Computed values

At the r²SCAN+rVV10 level, Rb<sub>2</sub>Ga<sub>2</sub>As<sub>2</sub>O<sub>7</sub> [P-3m1] shows an enthalpy of formation of -1.87 eV per atom.
According to r²SCAN+rVV10, CsLaGeTe<sub>4</sub> [P2<sub>1</sub>] has an enthalpy of formation of -1.06 eV per atom.